## InGaZnO4 (space group P2/m), Sn on Ga's site next to interstitial O, Ga and Zn ordered in rows, charge -1, Cs symmetry
r2SCAN meta-GGA results
remark: further local modes may be missing
interatomic distance d_O–Zn from the defect O, averaged over 2 adjacent Zn atoms: 1.864 Å
net integrated spin magnetization: 0 μB